Simulation summary

Crystal, Space group, Case, Theory, Average volume per atom [A^3/atom]
SrSnWO6, P312, -, r2SCAN+D3(BJ)-ATM, 14.4
ordered Sn₂.₅Ge₀.₅C₂, Cm, -, HSE06, 17.9
HfNbC₂, R3̄m, ε_biax = +2% in the (112̄0) plane, PET-OMat-S (machine-learned potential), 12.3
ordered Si₀.₅Ge₀.₅, P3̄m1, ε_biax = +0.75% in the (0001) plane, BEEF-vdW, 22.4